DFT (LDA) predicts that TaTiW6 [Cmmm] (remark: doubtful: it includes the strain energy of another functional's geometry) has a formation enthalpy of -0.1 eV per atom.
DFT-PBEsol gives Rb4SeTe [R-3m] a static k value of 6.